Task: estimate the PBEsol result for In5SbAlN7 (R3m).
Answer: density of states within about 0.4 eV of the Fermi level 0.063 states/eV per atom

Q: What does HSE06+D3 give for carbon dioxide (Pnma)?
A: The calculated band gap is 8.37 eV.

Q: What does r2SCAN+D4 give for C4H6N4O3Se2 (P-1) (same cell size and shape as C4H6N4O3S2)?
A: The mean electron mass is 2.27 m_e.

Q: What does r²SCAN give for InV3 (Cmcm)?
A: The elastic Debye temperature is 403.4 K.

Task: estimate the HSE06 result for CaSrCsO6I (R3) (remark: doubtful: two programs disagree under PBEsol).
Answer: energy of formation -1.75 eV/atom

Task: estimate the HSE06 result for cubic Laves phase Cr2Ta.
Answer: calculated band gap 0.00 eV

Task: estimate the PBEsol result for BiSn2Pd8 (C2/m).
Answer: energy of formation -0.41 eV/atom

Task: estimate the rVV10 result for C14H6Br2O2 (P-1) (at 4 GPa) (remark: doubtful).
Answer: mean electron mass 2.11 m_e

Q: What does PBEsol give for CuLaSb (P6_3/mmc)?
A: The energy of formation is -0.81 eV/atom.

Q: What does HSE03 give for U2N2S (P-3m1)?
A: The calculated band gap is 0.00 eV.

Q: What does MACE-MPA-0 (machine-learned potential) give for V5Nb (Cmmm)?
A: The volume is 14.2 Å³/atom.

Q: What does HSE06 give for Bi2TeO6 (Aea2)?
A: The calculated smallest direct gap is 2.783 eV.